Computed values

amorphous InGaZnO4 of low density (4.75 g/cm³), In atom (with a share of the trapped electrons; neighbours O at 2.12 and 2.19 Å; nearest metal In at 3.39 Å; 3.6 Å from the defect) at interstitial H (charge -1; as a hydroxyl; nearest metals Zn at 2.5 Å, In at 2.7 Å, In at 2.7 Å, Ga at 2.9 Å and Ga at 3.6 Å)
functional: r2SCAN ΔSCF
remark: not checked against measurements; a learned potential made the glass; it may ionize in a larger cell; metals trap two of the electrons, and in HSE06 such forms are almost never as stable as charge +1; without the cell's charged background, about 0.2 eV higher per unit of positive charge
core-level In 3d binding-energy shift (relative to its element's mean in the defect-free film): -0.84 eV